Calculated properties

r²SCAN ΔSCF on HSE06 geometries run on pseudomorphic Al0.25Ga0.75N on GaN(0001), Ga atom (bonded to 3 N at 1.86 to 1.87 Å; 2.4 Å from the defect's centre; 4.3 Å into the GaN from the interface at the N face (000-1) of GaN) at an N vacancy (charge +3; 3.6 Å into the GaN from the interface at the N face (000-1) of GaN) in a stack (remark: atoms' shifts narrowly missed their lab check; one small model of the interface; the alloy is an ordered stand-in) finished: core-level Ga 2p binding-energy shift (relative to the same atom without the defect) = 1.78 eV
HSE06-D3//r²SCAN+rVV10 run on N2H4 adsorbed on fluorinated rutile SnO2(110) with 4.7 terminal and 4.7 bridging F per nm², coverage 0.78 per nm², intact (remark: not checked against measurements; depends on the slab's thickness) finished: adsorption energy (negative if bound) = -1.41 eV
ωB97M-V/SMD//B3LYP-D4 run on aqueous cleavage of the Ga-O bond of Ga(OH)2(H2O)-OZn(OH)(H2O)2 (a cluster model of an oxide of In, Ga, Zn or Sn, such as IGZO or ITO) by HF with H3O⁺, 3 further explicit waters, etchant at 1 mol/L, its parts already together, a path on which the metal first binds the new group (remark: this method missed its lab check; the metal has fewer neighbors than in many solids, so may react far more easily than its film; the metal may hold too few waters; ωB97M-V's barriers on metals are below measured ones; forms with a further bridge, which can be much lower, were left out) finished: Gibbs energy barrier at 25 °C (largest rise from the reactants or any minimum reached first) = 53.6 kJ/mol, log10 of the Eyring rate per bond in s⁻¹ (25 °C, 1 mol/L of preassociated etchant) = 3.4
r²SCAN-D4//ωB97X-D3(BJ) run on intermediate species in the vapor-phase ligand exchange of TiI4 with Ga(CH3)3 producing Ti(CH3)I3 and Ga(CH3)2I, singlet, with both the old and the new bonds (remark: not checked against measurements) finished: enthalpy at 298 K relative to the separated reactants = 10.6 kJ/mol
HSE06//r²SCAN+rVV10 run on initially adsorbate-free monoclinic WO3(001) after uptake of 5.5 HF per nm², removal of one surface atom as WO2F2(g), 1.08 nm² cell (remark: not checked against measurements; an upper bound) finished: removal energy (at the easiest site found, with any ligands taken from the surface) = 3.13 eV
DD-PBE0 on HSE06 geometries run on zircon (ZrSiO4), V(Si) center, charge 0, spin 1, about C1 symmetry (remark: a lower, rearranged state exists; the state is in doubt) finished: net spin on all the O atoms = 1.99 electrons, net spin on all the Si atoms = 0.00 electrons, net spin on all the Zr atoms = 0.01 electrons
RPBE//r²SCAN+rVV10 run on Ge(100) slab with I surface coverage of 7.8 atoms per square nanometre, built from the bare p(2×2) surface with buckled dimers, removal of one surface atom as GeI3(g), 1.28 nm² cell (remark: not checked against measurements; a rebuilt layer, which a real surface needn't reach; an upper bound) finished: removal energy (at the easiest site found, with any ligands taken from the surface) = 0.34 eV
rev-vdW-DF2 run on Si(110) surface with all other sites capped by H, band of the bend of SiH bonded to three Si (4 modes per cell) beside the reacting site before the step Ga(CH3)3(g) → Ga(CH3)2* + CH3* (at two bonded surface atoms (bare Si and bare Si)), 1.3 nm² cell (remark: not checked against measurements) finished: infrared intensity (per cell, field normal to the surface) = 1.9 km/mol
harmonic transition-state theory on optB88-vdW//rev-vdW-DF2 run on Al(C2H5)2F* → Al(C2H5)2* + F* on the Al-terminated Ni2Al3(10-11) surface (remark: the same calculation in rev-vdW-DF2 missed its lab check on barriers) finished: log10 of the forward rate constant in s⁻¹ (200 °C) = 5.9, log10 of the forward rate constant in s⁻¹ (300 °C) = 7.0, log10 of the forward rate constant in s⁻¹ (400 °C) = 7.8, log10 of the backward rate constant in s⁻¹ (300 °C, per site at unit coverages) = 8.9, log10 of the reaction probability per collision from the gas (300 °C) = 0.0
HSE06 hybrid DFT run on monoclinic ZrO2 in P21/c, Ge on Zr's site next to Hf on Zr's site, charge +1, spin 1/2, about C1 symmetry, nucleus: O with 1 Ge at 1.89 Å and 2 Zr at 2.14 to 2.28 Å, 2.63 Å from the atom with the most spin finished: net p spin on the atom (in its PAW sphere) = 0.031 electrons
RPBE-D3//r²SCAN+rVV10 run on WCl5 adsorbed on amorphous Al2O3 with 7.2 F per nm², coverage 0.90 per nm², intact (remark: not checked against measurements; partly dissociated, with a bond stretched by over 18%; one small patch, and a learned potential made the glass; the surface is metastable, as it has a lower form; a bond of the surface opens) finished: adsorption energy (negative if bound) = -1.76 eV
PBEsol with a finer k-mesh on r²SCAN+rVV10 geometries run on ferroelectric orthorhombic (Pca2_1) Hf0.5Zr0.5O2(001) sandwiched between short-circuited Ir(001) electrodes, 8 cation planes thick, ordered alloy, fcc Ir strained to fit the film, abrupt single-domain model, polarization counted from cubic fluorite (remark: the same calculation in HSE06 missed its lab check; the electrode is strained by up to 7.4%; an electrode reconstructed) finished: hole barrier (interface that the polarization points toward) = 1.41 eV
ωB97M-V//ωB97X-D3(BJ) run on prereaction complex for the ligand exchange InF3(g) + BCl3(g) → InClF2(g) + BCl2F(g), singlet (remark: not checked against measurements) finished: enthalpy at 298 K relative to the separated reactants = -39.8 kJ/mol
ωB97M-V//r²SCAN+rVV10 run on sixfold-coordinated site on ScF3(100), reaction Sc* + 3 F* + 2 CH3OH(g) → Sc vacancy + ScF(OCH3)2(g) + 2 HF(g) at a top Sc atom (originally bonded to 6 F), 1.62 nm² cell (remark: r2SCAN+rVV10 missed its lab check on which materials etch; includes a rearrangement of the surface; the vacancy's form may be peculiar to r2SCAN+rVV10) finished: overall reaction energy per atom removed = 5.61 eV
LAK on r²SCAN geometries run on gallium zinc oxide (amorphous, 5 Ga per 1 Zn), O atom (bonded to 3 Ga at 1.85 to 2.06 Å), defect-free, quenched sample 4 (remark: such values missed their lab check; a learned potential made the glass) finished: quadrupole coupling C_Q of ¹⁷O = 5.00 MHz
HSE06 hybrid DFT run on argutite (germanium(IV) oxide), Au(Ge) center, charge 0, spin 1/2, about C2h symmetry, nucleus: O with 3 Ge at 1.88 to 1.90 Å, 4.34 Å from the atom with the most spin, mean of 2 alike finished: principal ¹⁷O hyperfine value (smallest in size) = -4.57 MHz, principal ¹⁷O hyperfine value (middle in size) = -4.59 MHz, principal ¹⁷O hyperfine value (largest in size) = -7.30 MHz, core-polarization part of the isotropic ¹⁷O hyperfine coupling = 0.55 MHz
HISS run on Al on Si's site near the interface of pseudomorphic Si0.75Ge0.25 on Si(001), 2.0 Å into the Si from interface 1, at a site bonded to 4 Si, Fermi level at the VBM of Si0.75Ge0.25, against fcc Al and Si (remark: one site in one model; a hybrid's energy for a metal is a doubtful reference; not checked against measurements) finished: formation energy (charge -1) = 1.23 eV
ωB97X-D3(BJ) run on prereaction complex for the ligand exchange SiH2F2(g) + BH3(g) → SiH3F(g) + BH2F(g), singlet finished: H-B Mayer bond order (additional bond between the two reactants) = 0.62, total Hirshfeld charge on the first reactant's atoms = 0.06 e
r2SCAN meta-GGA run on amorphous indium gallium zinc oxide with an atomic ratio of In:Ga:Zn = 1:3:2, O atom (bonded to 2 Ga and 1 Zn; 3.59 Å from the defect) at interstitial H (charge -1; as a hydroxyl; nearest metals Ga at 2.4 Å, Ga at 2.7 Å, Ga at 2.7 Å, In at 2.7 Å and In at 2.8 Å) (remark: such values missed their lab check; a learned potential made the glass; metals trap two of the electrons, and in HSE06 such forms are almost never as stable as charge +1) finished: quadrupole coupling C_Q of ¹⁷O = 5.28 MHz, field-gradient asymmetry η = 0.67
harmonic transition-state theory on optB88-vdW//rev-vdW-DF2 run on the reaction NiCp(NO)* → Ni(Cp)* + NO* on Si-terminated NiSi2(111) precovered with 15.6 Ni per nm², 1.15 nm² cell (remark: the same calculation in rev-vdW-DF2 missed its lab check on clean surfaces' barriers; may be too fast, as any rise to the separated fragments isn't counted) finished: log10 of the forward rate constant in s⁻¹ (200 °C) = 3.1, log10 of the forward rate constant in s⁻¹ (300 °C) = 4.8, log10 of the forward rate constant in s⁻¹ (400 °C) = 6.0, log10 of the reaction probability per collision from the gas (300 °C) = 0.0
binary-encounter-Bethe (BEB) theory on G0W0 levels//ωB97X-D3(BJ) run on gaseous TiCl(NMe2)2, name: chlorobis(dimethylamido)titanium (remark: not checked against measurements) finished: total electron-impact ionization cross section at 8 eV = 0.0592 Å², total electron-impact ionization cross section at 10 eV = 0.571 Å², total electron-impact ionization cross section at 12 eV = 1.60 Å², total electron-impact ionization cross section at 15 eV = 4.30 Å², total electron-impact ionization cross section at 20 eV = 9.77 Å², total electron-impact ionization cross section at 30 eV = 17.5 Å²
r²SCAN on HSE06 geometries run on 3C-SiC in F-43m, W on Si's site, 3C polytype, charge 0, spin 1, about Td symmetry, nucleus: Si with 4 C at 1.88 to 1.89 Å, 6.18 Å from the atom with the most spin, mean of 12 alike finished: net spin on the atom (in its Voronoi cell) = 0.002 electrons
ωB97X-D3(BJ) run on reactant complex of the gas-phase reaction Hf(CH3O)3Cp + SiH(OSiH3)3 → HfH(CH3O)3 + Si(OSiH3)3(cyclo[CHCHCHCHCH]), singlet; second reactant: a molecular model of a hydride; surface modeled: silica finished: Si-C distance (bond that the reaction forms) = 3.80 Å, Si-C Mayer bond order (bond that the reaction forms) = 0.00
harmonic transition-state theory on optB88-vdW//rev-vdW-DF2 run on reaction Al(CH3)3* + CuCl* → Al(CH3)3Cl* + Cu* on Al/Cu-terminated η2-CuAl(001) (axes b < c < a) (remark: the same calculation in rev-vdW-DF2 missed its lab check on barriers; only an estimate, as no saddle converged; further bonds break past the saddle) finished: log10 of the forward rate constant in s⁻¹ (200 °C, per site at unit coverages) = 6.7, log10 of the forward rate constant in s⁻¹ (300 °C, per site at unit coverages) = 7.8, log10 of the forward rate constant in s⁻¹ (400 °C, per site at unit coverages) = 8.6, log10 of the backward rate constant in s⁻¹ (300 °C, per site at unit coverages) = 10.4